First-principles data

HSEsol gives a sheet of InSiTeS2 a calculated E_gap of 2.2 eV.

DFT-r2SCAN predicts that the Ni6Ge2Si(10-10) surface [P-62m] (film 5.6 angstroms in thickness) (remark: doubtful: it includes the strain energy of another functional's geometry) has a surface energy per unit area of 1.9 J/m².

DFT-PBEsol predicts that Pd2Co5 [C2/m] has a density of states within about 0.2 eV of the Fermi energy of 1.035 states/eV per atom, a spin polarization near the Fermi level of -69.71 %, a G_VRH of 90.26 GPa, a Young's modulus (Voigt–Reuss–Hill average) of 238.7 GPa, a largest single-site spin moment (m_max) of 1.832 Bohr magnetons and a Poisson's ratio (Voigt–Reuss–Hill average) of 0.322.

r²SCAN+SOC predicts that HfPd2In [P4/mmm] has a density of states within about 0.4 eV of the Fermi energy of 0.457 states/eV per atom.

DFT-r2SCAN predicts that Ga3AlLa4 [C2/m] has a volume per atom of 26 Å3/atom.

PET-MAD-S 1.6 (machine-learned potential) gives Sn2GeN4 [Imma] a volume per atom of 12 Å3/atom.

HSE12s predicts that a slab model of the (11-20) surface of CoFe6 (parent-cubic {321} orientation, with a thickness of about 10 Å) has a density of states within about 0.2 eV of the Fermi energy of 0.325 states/eV per atom, a spin polarization near the Fermi level of -30.66 % and a largest single-site spin moment (m_max) of 3.325 Bohr magnetons.

DFT-PBEsol gives Ni4PtPd3Co [Fmm2] a net spin moment of 0.7 μB per atom.

DFT-r2SCAN gives Au-site Cu (Cu_Au) (8-fold site) in AlZn4Au3Y2 [C222] (1/9 substitution) a density of states within about 0.4 eV of the Fermi energy of 0.441 states/eV per atom.

MN12-SX gives AgSbO3 [C2/m] a calculated largest energy gap near the Fermi level of 1.670 eV and a calculated E_gap (HOMO-LUMO) of 1.670 eV. Measurements on AgSbO3 (phase not stated) find a band gap of 2.58 eV.

DFT (LDA) gives the (010) surface of PtPdTe2Se2 [P21/c] (9.8 Å film) (remark: doubtful: it includes the strain energy of another functional's geometry) a surface energy per unit area of 0.7 J/m².

DFT-PBEsol gives the CdTe(010) surface [Pbca] (film 4.6 angstroms in thickness) a calculated smallest direct gap of 2.257 eV. Measurements on bulk CdTe (cubic, F-43m) find a band gap of 1.44 eV (direct).